{"compound": "V5Pd", "space_group": "C2/m", "system": "niobium dopant on a vanadium site (site 2 of 3), 1/20 substitution", "method": "r2SCAN", "substitutional energy [eV]": 0.34}
{"compound": "Lu2Te3", "space_group": "R-3", "system": "scandium dopant on a lutetium site (site 2 of 3), 1/12 substitution", "method": "PET-OMat-S (machine-learned potential)", "substitutional energy [eV]": 0.31}
{"compound": "MgSn4Se5", "space_group": "C2/m", "system": "gallium dopant on a tin site (site 2 of 2), 1/12 substitution", "method": "r2SCAN", "remark": "doubtful: a reported test of magnetic order or of stability may not show what is said of it", "substitutional energy [eV]": 0.24}
{"compound": "KAuBr6", "space_group": "P-1", "system": "cesium dopant on a potassium site, 1/4 substitution", "method": "r2SCAN", "substitutional energy [eV]": -0.26}
{"compound": "MgBeSe2", "space_group": "Cm", "system": "polonium dopant on a selenium site (next to 1 Be), 1/24 substitution", "method": "PBEsol", "substitutional energy [eV]": 1.88}
{"compound": "Au5Sn", "space_group": "R32", "system": "Bi substituting for Sn, 1 in 4", "method": "HSE06", "substitutional energy [eV]": 0.57}
{"compound": "cubic pyrochlore Ca2Nb2O7", "system": "yttrium dopant on a calcium site, 1/8 substitution", "method": "r2SCAN", "substitutional energy [eV]": -1.21}
{"compound": "Pd", "system": "substitutional tungsten, 1/27 substitution", "method": "HSE06", "substitutional energy [eV]": -2.07}
{"compound": "La2MoO6", "space_group": "P21/c", "system": "niobium dopant on a molybdenum site, 1/4 substitution", "method": "r2SCAN", "substitutional energy [eV]": -0.32}
{"compound": "Ta2Si", "space_group": "I4/mcm", "system": "Re substituting for Si, 1 in 8", "method": "MACE-MPA-0 (machine-learned potential)", "substitutional energy [eV]": 1.51}
{"compound": "Sn5Ge7", "space_group": "P3", "system": "As substituting for Ge (next to 1 Ge and 3 Sn), 1 in 21", "method": "HSE06", "remark": "doubtful", "substitutional energy [eV]": 0.14}
{"compound": "A15 Nb3In", "system": "manganese dopant on a niobium site, 1/24 substitution", "method": "r2SCAN", "substitutional energy [eV]": -0.03}
{"compound": "thortveitite (Sc2Si2O7)", "space_group": "C2/m", "system": "Bi substituting for Si, 1 in 8", "method": "r2SCAN+D3(BJ)", "remark": "doubtful: it includes the strain energy of another functional's geometry", "substitutional energy [eV]": 8.60}
{"compound": "NiP2", "space_group": "Pnnm", "system": "Cu substituting for Ni, 1 in 8", "method": "r2SCAN", "substitutional energy [eV]": 1.79}
{"compound": "Cd2HgS3", "space_group": "Cm", "system": "P substituting for S (site 2 of 6), 1 in 18", "method": "PBEsol", "substitutional energy [eV]": 2.07}
{"compound": "MgPd7Te2", "space_group": "Fmmm", "system": "sulfur dopant on a tellurium site, 1/6 substitution", "method": "SevenNet-0 (machine-learned potential)", "substitutional energy [eV]": 0.38}
{"compound": "Ga3Al4N7", "space_group": "C2/m", "system": "lead dopant on an aluminum site (site 2 of 2), 1/16 substitution", "method": "r2SCAN+rVV10", "substitutional energy [eV]": 8.55}
{"compound": "hexagonal Mg3BN3", "system": "ruthenium dopant on a magnesium site (4-fold site), 1/18 substitution", "method": "SevenNet-0 (machine-learned potential)", "substitutional energy [eV]": 3.34}
{"compound": "AgCuZnGeTe4", "space_group": "I-4", "system": "lead dopant on a silver site, 1/4 substitution", "method": "PBEsol", "substitutional energy [eV]": 0.81}
{"compound": "MgPtCuIn", "space_group": "F-43m", "system": "cobalt dopant on a copper site, 1/8 substitution", "method": "r2SCAN+rVV10", "substitutional energy [eV]": 0.34}
{"compound": "Mn2ZnC", "space_group": "R-3m", "system": "germanium dopant on a carbon site, 1/7 substitution", "method": "r2SCAN", "substitutional energy [eV]": 2.92}
{"compound": "Nb3CrFe8", "space_group": "Cm", "system": "Co substituting for Fe (site 1 of 4), 1 in 24", "method": "PBEsol", "remark": "doubtful", "substitutional energy [eV]": 0.03}
{"compound": "Sr2SnO4", "space_group": "Cmce", "system": "Bi substituting for Sn, 1 in 4", "method": "r2SCAN+rVV10", "substitutional energy [eV]": 3.57}
{"compound": "HfTi2GeO8", "space_group": "Pmm2", "system": "bismuth dopant on a germanium site, 1/4 substitution", "method": "PBEsol", "substitutional energy [eV]": 3.02}